When substitutional Ge on the Al site in B2 nickel monoaluminide is calculated with r2SCAN (remark: not checked against measurements), the relaxation volume is 0.5 Å³, the slope of the formation energy with tensile biaxial strain in the (001) plane is -4 meV/% and the slope of the formation energy with tensile strain under uniaxial stress along [100] is -1 meV/%.
We ran rev-vdW-DF2 on RuO2 adsorbed on Ru(0001) precovered with 5.9 N per nm² (1.02 nm² cell) and found that its net Bader charge on the adsorbate is -0.32 e, its work function change on adsorption is 0.24 eV and its highest harmonic wavenumber of the adsorbate is 943 cm-1.
When VCl3I → VCl2I + Cl (gas phase) is calculated with r2SCAN-D4//ωB97X-D3(BJ) (remark: not checked against measurements), the bond dissociation energy at 0 K is 3.51 eV.
When substitutional B on the O site in disilicon dinitride oxide (Cmc21) is calculated with r2SCAN, the distance from the B atom to its nearest neighbour, O (charge +3) is 1.44 Å, the displacement of the B atom from the lattice site (charge +3) is 2.20 Å, the distance from the B atom to its nearest neighbour, O (charge +1) is 1.46 Å, the displacement of the B atom from the lattice site (charge +1) is 1.07 Å, the distance from the B atom to its nearest neighbour, Si (charge 0) is 1.90 Å and the displacement of the B atom from the lattice site (charge 0) is 0.50 Å.